First-principles data

Compound, Space group, Method, Remark, ΔHf [eV per atom]
tetragonal AgIn5Se8, "P-42m, No. 111", rVV10, doubtful: it includes the strain energy of another functional's geometry, -0.4